Zr on Si's site next to interstitial O in α-quartz SiO2 (P3221) (charge 0) was studied in r2SCAN (remark: such values missed their lab check), where its initial-state O 1s binding-energy shift from the perfect crystal (one atom 3.7 Å from the defect's centre) equals -0.01 eV, its initial-state Si 2p binding-energy shift from the perfect crystal (one atom 3.9 Å from the defect's centre) equals 0.07 eV and its initial-state O 1s binding-energy shift from the perfect crystal (one atom 4.2 Å from the defect's centre) equals -0.02 eV.

Within r2SCAN, the (Sn_Hf + H_i) complex in m-hafnium oxide (q = -1) (remark: such values missed their lab check) is found to have an initial-state O 1s binding-energy shift from the perfect crystal (one atom 3.4 Å from the defect's centre) of -0.32 eV, an initial-state O 1s binding-energy shift from the perfect crystal (one atom 3.6 Å from the defect's centre, the lower in value of 2 sorts there) of -0.13 eV, an initial-state O 1s binding-energy shift from the perfect crystal (one atom 3.6 Å from the defect's centre, the higher in value of 2 sorts there) of 0.07 eV, an initial-state O 1s binding-energy shift from the perfect crystal (one atom 3.9 Å from the defect's centre) of 0.03 eV and an initial-state O 1s binding-energy shift from the perfect crystal (one atom 4.1 Å from the defect's centre) of -0.36 eV.